Simulation summary

hybrid DFT (HSE06) run on NbN (Cm) finished: density of states within about 0.2 eV of the Fermi energy = 0.219 states/eV per atom, average vF = 3.337 10⁵ m/s
DFT (r2SCAN) run on tetragonal RuLiZn2 (P4/mmm, #123) finished: density of states within about 0.2 eV of the Fermi energy = 0.381 states/eV per atom, directionally averaged bare plasma frequency = 5.517 eV, ωp (basal plane) = 5.945 eV, free-carrier plasma energy in the c direction = 4.543 eV, ρ0λ averaged over transport directions = 11.07 10⁻¹⁶ Ω m², basal-plane resistivity scaling figure of merit (ρ0λ) = 9.656 10⁻¹⁶ Ω m²
GFN1-xTB (tight binding) run on rhombohedral WS2 (R-3m, #166) finished: density of states within about 0.2 eV of the Fermi energy = 0.361 states/eV per atom, average vF = 4.509 10⁵ m/s
AM05 run on D022 HfAl3 (I4/mmm, #139) finished: density of states within about 0.2 eV of the Fermi energy = 0.318 states/eV per atom, average vF = 6.466 10⁵ m/s
OFR2 run on tetragonal Hf5Cr (P4/mmm, #123) finished: density of states within about 0.2 eV of the Fermi energy = 1.289 states/eV per atom, DOS spin polarization near EF = -22.89 %, highest spin magnetic moment among all atomic sites = 2.265 μ_B
MS2 run on tetragonal HfTiLi (P4/nmm, #129) finished: density of states within about 0.2 eV of the Fermi energy = 0.912 states/eV per atom
DFT (PBEsol) run on Na2PbSb2 (Ibam) finished: density of states within about 0.2 eV of the Fermi energy = 0.345 states/eV per atom
hybrid DFT (HSE06) run on tetragonal Pt2CoAl3 (P4/mmm, #123) finished: density of states within about 0.2 eV of the Fermi energy = 0.224 states/eV per atom, isotropic shear modulus μ (Hill approximation) = 84.11 GPa, VRH-averaged elastic modulus E = 221.7 GPa, C11 = 354.0 GPa, C12 = 94.63 GPa, C13 = 163.8 GPa
DFT (r2SCAN) run on hexagonal Sc2HfZn6 (P6/mmm, #191) finished: density of states within about 0.2 eV of the Fermi energy = 0.680 states/eV per atom
HSE12s run on tetragonal HfMo2N (P4/nmm, #129) finished: density of states within about 0.2 eV of the Fermi energy = 0.290 states/eV per atom
DFT (PBEsol) run on VRu2Si (Fm-3m), at 7.5 GPa (remark: not the ground state) finished: density of states within about 0.2 eV of the Fermi energy = 0.824 states/eV per atom, average vF = 2.106 10⁵ m/s, DOS spin polarization near EF = 64.51 %, highest spin magnetic moment among all atomic sites = 0.710 μ_B
optB88-vdW run on tetragonal Rh3NiAl4 (P4/mmm, #123) finished: density of states within about 0.2 eV of the Fermi energy = 0.424 states/eV per atom
WC run on cubic TiRu2 (Fd-3m, #227) finished: density of states within about 0.2 eV of the Fermi energy = 1.228 states/eV per atom
MS1 run on trigonal GaSiSb (P-3m1, #164), keeping the GaGeSb lattice finished: density of states within about 0.2 eV of the Fermi energy = 0.030 states/eV per atom
hybrid DFT (HSE06) run on tetragonal CaNiSn2Ge (I4mm, #107) finished: density of states within about 0.2 eV of the Fermi energy = 0.223 states/eV per atom
DFT (PBEsol) run on Nb3Mo3Ge2Si (P-62m) finished: density of states within about 0.2 eV of the Fermi energy = 0.401 states/eV per atom, isotropic shear modulus μ (Hill approximation) = 111.6 GPa, VRH-averaged elastic modulus E = 287.3 GPa, C11 = 372.0 GPa, C12 = 163.5 GPa, C13 = 159.2 GPa
WC run on tetragonal CoCuAl (I4mm, #107) finished: density of states within about 0.2 eV of the Fermi energy = 0.489 states/eV per atom, average vF = 3.832 10⁵ m/s
HSE12s run on monoclinic In2AlAs3 (Cm, #8) finished: density of states within about 0.2 eV of the Fermi energy = 0.323 states/eV per atom
rev-vdW-DF2 run on Sr3PdAs4 (Immm) finished: density of states within about 0.2 eV of the Fermi energy = 0.306 states/eV per atom
revTPSS run on TaNbCN (Pmn21) finished: density of states within about 0.2 eV of the Fermi energy = 0.357 states/eV per atom
r2SCAN+SOC run on tetragonal ZrWFe2 (P4/mmm, #123) finished: density of states within about 0.2 eV of the Fermi energy = 0.820 states/eV per atom, highest spin magnetic moment among all atomic sites = 1.791 μ_B, largest magnitude of the atomic orbital moment μL = 0.052 μ_B
DFT (PBEsol) run on orthorhombic HfMoGe2 (Imm2, #44) finished: density of states within about 0.2 eV of the Fermi energy = 0.889 states/eV per atom, average vF = 2.374 10⁵ m/s, isotropic shear modulus μ (Hill approximation) = 34.96 GPa, VRH-averaged elastic modulus E = 97.29 GPa, directionally averaged bare plasma frequency = 3.072 eV, ρ0λ averaged over transport directions = 15.24 10⁻¹⁶ Ω m²
optPBE-vdW run on hexagonal PdNiBi (P-62m, #189) (remark: doubtful) finished: density of states within about 0.2 eV of the Fermi energy = 0.545 states/eV per atom
LAK run on orthorhombic ZrV3B4 (Pmm2, #25), keeping the ZrTa3B4 lattice finished: density of states within about 0.2 eV of the Fermi energy = 0.403 states/eV per atom